First-principles data

Calculations on Al6P2As3Sb (Cm, monoclinic) (uniaxial strain ε = -0.8% along [001]) with GGA-PBE yield a lattice parameter a of 7.016 Å, a b-axis length of 12.15 Å, a unit-cell edge length c of 6.597 Å, a theoretical density of 3.369 g/cm³, an average nearest-neighbour interatomic distance of 2.440 Å and a smallest first-neighbour distance of phosphorus of 2.391 Å. Calculations on BaSnTi2O6 (Imm2) with RPBE (remark: doubtful: it includes the strain energy of another functional's geometry) yield an E_form of -2.48 eV/atom. With GGA-PBEsol, we obtain for HfZr3S8 (I-42m, tetragonal) a volume per atom of 20.1 Å3/atom. Calculations on La2FeVO6 (P4/mmm, tetragonal) with MACE-MPA-0 (machine-learned potential) yield a volume per atom of 12.4 Å3/atom. Calculations on Mg3ZnCd2S3Se3 (Cm, monoclinic) (uniaxial strain ε = -3% along [010]) with GLLB-SC yield a calculated smallest valence-to-conduction band gap at the same k-point of 3.091 eV. With GGA-PBEsol, we obtain for TiNbCN (R3m, rhombohedral) a lattice parameter a of 3.059 Å, a unit-cell edge length c of 15.11 Å, a theoretical density of 6.787 g/cm³ and an average nearest-neighbour interatomic distance of 2.145 Å. Calculations on PtOS (P3m1, trigonal) with rVV10 yield a calculated smallest valence-to-conduction band gap at the same k-point of 1.145 eV. Calculations on PbVCSn (P3m1, trigonal) with PW91 yield an E_form of 0.75 eV/atom. With MACE-MPA-0 (machine-learned potential), we obtain for ZrPtSi (Pnma, orthorhombic) ([001], [010] shear strain component = +1.8%) an energy difference ΔE with respect to the unstrained lattice of 1.846 meV per atom and a σ_shear of 1.978 GPa. Calculations on SiC (P63/mmc) with GGA-PBE (remark: doubtful: it includes the strain energy of another functional's geometry) yield an energy per atom referenced to the P3m1 structure of 784.6 meV per atom. Calculations on Co5Pd3 (P-6m2) with PET-OMat-S (machine-learned potential) yield a volume per atom of 12.7 Å3/atom. Calculations on Ir2PtNiSi4 (Pm, monoclinic) with GGA-PBEsol yield an E_form of -0.72 eV/atom.